Simulation summary

α-cristobalite SiO2(101) with 4.9 single silanols per nm², reaction O-SiMe3* + O3 → O-SiMe2(CH2-OOOH)* (oxidant's insertion; following O-H* + SiMe3(NMe2) → O-SiMe3* + HNMe2; the grafted Si is bonded to one O of the surface), 1.63 nm² cell by transition-state theory on rev-vdW-DF2//r2SCAN+rVV10 (remark: not checked against measurements; a spin crossing wasn't calculated; one determinant describes ozone poorly) -> log10 of the rate of crossing the barrier in s⁻¹ (from the gas at 1 Torr, per free site, 100 °C) -3.0, log10 of the rate of crossing the barrier in s⁻¹ (from the gas at 1 Torr, per free site, 200 °C) -1.9, log10 of the rate of crossing the barrier in s⁻¹ (from the gas at 1 Torr, per free site, 300 °C) -1.0, log10 of the rate of crossing the barrier in s⁻¹ (from the gas at 1 Torr, per free site, 400 °C) -0.4, log10 of the rate constant of crossing the barrier in s⁻¹ (from the adsorbed state, 100 °C) 3.9, log10 of the rate constant of crossing the barrier in s⁻¹ (from the adsorbed state, 200 °C) 5.7
adsorbed HI + adsorbed F → adsorbed HF + adsorbed I over Ru(0001) by rev-vdW-DF2 (remark: this method missed its lab check; a lower minimum lies just before the saddle; the top lies below the separated reactants or products) -> activation barrier from the separately adsorbed reactants -0.18 eV
HfO2 (space group Pca21), Lu on Hf's site, net spin 1 μB at charge 0 and 0 μB at charge -1 by DD-r2SCAN (remark: the same atoms are lower as another defect; the host itself traps this carrier about as well) -> transition level above valence band (0/-1) 0.98 eV, transition level below conduction band (0/-1) 5.90 eV
gaseous PH2(SiMe3), name: (trimethylsilyl)phosphine by ωB97M-V//ωB97X-D3(BJ) (remark: not checked against measurements) -> vertical ionization energy 9.11 eV, adiabatic ionization energy 8.29 eV
(Al, Nb)-codoped t-HfO₂ (P42/nmc) with dopants on 6.25% and 6.25% of cation sites, respectively, on a (001) polar-phase template at -2% epitaxial strain, in its own energetically favored orientation, one Hf₂₈Al₂Nb₂O₆₄ quasirandom configuration by r2SCAN meta-GGA (remark: not checked against measurements; the tetragonal cell is distorted, and is tetragonal only on average) -> shortest edge of the pseudocubic cell 4.891 Å, middle edge of the pseudocubic cell 5.152 Å, longest edge of the pseudocubic cell 5.285 Å
zinc indium gallium oxide (ZnInGaO₄) (space group R3m), Ti(Zn) center, using elemental reference phases for the atomic chemical potentials by HSE06 hybrid DFT (remark: a hybrid suits this metal reservoir poorly; not checked against measurements) -> formation energy with Fermi level in mid gap -6.27 eV, most stable charge with Fermi level in mid gap 2 e, formation energy with Fermi level at valence band top (charge +2) -9.31 eV
amorphous Al2O3 with 7.2 OH per nm², reaction [C2H3O2]* + Mo(PhEt)2 → [C2H3O2]Mo(PhEt)* + PhEt (Mo(PhEt)2 = bis(ethylbenzene)molybdenum) at a full inhibitor layer of acetic acid (bound by AcOH + OH* → C2H3O2* + H2O; 5.4 per nm²), less one molecule per cell,, 1.11 nm² cell by rev-vdW-DF2//r2SCAN+rVV10 (remark: not checked against measurements; one patch of a glass that a learned potential made; the reference layer relaxed to a lower form; the slab has a lower form) -> reaction energy (from the separated reactants to the separated products) 1.19 eV
intermetallic YNiAl (space group P6̄2m), r2SCAN-optimized geometry by GGA-PBEsol -> ballistic conductance per area (across the (0001) plane) 0.772 ×10¹⁵ S/m², ballistic conductance per area (across the (10-10) plane) 0.444 ×10¹⁵ S/m², ballistic conductance per area (across the (11-20) plane) 0.449 ×10¹⁵ S/m², ballistic conductance per area (across the (10-11) plane) 0.724 ×10¹⁵ S/m²
cubic diamond (C), Fe(C) center, uncharged by PBEsol (partly with r2SCAN force constants) + T-matrix (remark: not checked against measurements; from a small supercell, whose images affect the defect strongly) -> resonant phonon-scattering frequency 8.3 THz
fluorinated rutile SnO2(110), with 9.3 F per nm², reaction SnCl3* + F* + SiCl4(g) → SnCl4* + SiFCl3(g) at a top Sn atom (originally bonded to 5 O and 1 F), 1.29 nm² cell by rev-vdW-DF2//r2SCAN+rVV10 (remark: not checked against measurements; a state may be metastable; sensitive to the slab's thickness; the last uptake includes an O atom's return to its site) -> reaction energy of the ligand's uptake 0.05 eV
single Rh atom on unsupported pristine monolayer hexagonal BN at 6% equibiaxial tensile strain, at its final position after adsorption by r2SCAN+rVV10 (remark: this method missed its lab check) -> distance from the sheet's mid-plane 1.85 Å
2H-AlN, Oᵢ center, neutral charge state, isotropic average by PBEsol (partly with r2SCAN force constants) + T-matrix and Boltzmann transport (remark: the same calculation in r2SCAN missed its lab check) -> threshold defect concentration (lowering the lattice thermal conductivity at 300 K by 10%) 8.5e+18 cm⁻³, threshold defect concentration (lowering the lattice thermal conductivity at 300 K by 50%) 1.3e+20 cm⁻³
Si(100)-(2×1), with one H on each dimer atom, MoOF4 adsorbed, 1.18 nm² cell by rev-vdW-DF2//r2SCAN+rVV10 (remark: not checked against measurements; an electron probably moves on adsorption) -> molecular adsorption energy (negative if bound) -0.40 eV
IrCl(CO)₃* + Al* → Ir(CO)₃* + AlCl* on the Al/Ir-terminated IrAl(110) surface by harmonic transition-state theory on r2SCAN+rVV10//rev-vdW-DF2 (remark: the same calculation in rev-vdW-DF2 missed its lab check on barriers; only an estimate, as no saddle converged) -> log10 of the forward rate constant in s⁻¹ (200 °C, per site at unit coverages) 12.1, log10 of the forward rate constant in s⁻¹ (300 °C, per site at unit coverages) 12.4, log10 of the forward rate constant in s⁻¹ (400 °C, per site at unit coverages) 12.6, log10 of the backward rate constant in s⁻¹ (300 °C, per site at unit coverages) -3.6
wz-AlN:Sr,Ti with 25% Sr and 25% Ti as percentages of all cation sites, zero stress, one Al₂₄Sr₁₂Ti₁₂N₄₈ special quasirandom structure (SQS), single-domain by GGA-PBEsol (remark: the same calculation in r2SCAN+rVV10 missed its lab check) -> piezoelectric constant d33 15.2 pm/V, piezoelectric constant d31 -5.3 pm/V, piezoelectric constant d15 -4.6 pm/V, piezoelectric constant d33,f of a clamped film (along c) 9.55 pm/V
Ta at the Σ7 [1̄11] symmetric tilt boundary with a (321) boundary plane in bcc Mo, X_Mo substitutional at the GB, distance to GB plane 0.8 Å, one X atom per 0.93 nm² by r2SCAN meta-GGA (remark: this method missed its lab check) -> segregation energy from a substitutional site in bulk Mo (negative if bound) 0.11 eV